First-principles data

We ran r²SCAN on CoAgAl2 intermetallic (space group P4/mmm) and found that its orbital-resolved DOS at EF for Co 3d (eV⁻¹ per Co atom) is 0.32, its orbital-resolved DOS at EF for Ag 4d (eV⁻¹ per Ag atom) is 0.038 and its orbital-resolved DOS at EF for Al 3p (eV⁻¹ per Al atom) is 0.17.
We ran r2SCAN+rVV10 on Ge3Se2Te (space group P2_1/m) and found that its linear pressure coefficient of Eg is -11.0 meV/GPa, its calculated hydrostatic deformation potential of the gap (dE_g/dlnV) is 0.29 eV, its calculated hydrostatic deformation potential of the lowest direct gap (dE/d ln V) is 1.65 eV and its bulk modulus under hydrostatic loading is 26.6 GPa.
We ran r²SCAN on Ga5Sn (space group Immm) and found that its interband part of Im ε(ω) at a photon energy of 0.5 eV is 233, its interband part of Im ε(ω) at a photon energy of 0.75 eV is 88, its interband part of Im ε(ω) at a photon energy of 1 eV is 49, its interband part of Im ε(ω) at a photon energy of 1.25 eV is 36, its interband part of Im ε(ω) at a photon energy of 1.5 eV is 32 and its interband part of Im ε(ω) at a photon energy of 2 eV is 22.
When Ta5Nb2Co6 intermetallic (space group R-3m) is calculated with r²SCAN, the absolute value of the nuclear quadrupole coupling constant of cobalt is 17.8 MHz and the maximum cobalt nuclear quadrupole resonance (NQR) frequency is 3.77 MHz.
When V4Ru4Rh5 intermetallic (space group I4/m) is calculated with r²SCAN, the average net Bader charge per V atom is 1.17 e, the average net Bader charge per Ru atom is -0.41 e and the average net Bader charge per Rh atom is -0.61 e.
When La8Co2Ir intermetallic (space group C2/m) is calculated with r²SCAN, the average Bader volume per La atom is 32.7 Å^3, the average Bader volume per Co atom is 26.3 Å^3 and the average Bader volume per Ir atom is 32.6 Å^3.
We ran r²SCAN on Ca3Ni8Sn (space group R3m) and found that its density of electronic states at εF is 0.72 per eV per atom.
When C4Hf8N3O (space group R-3m) is calculated with r²SCAN, the λ at the reflectance dip is 440 nm and the reflectance at the local minimum of the reflection spectrum is 17 %.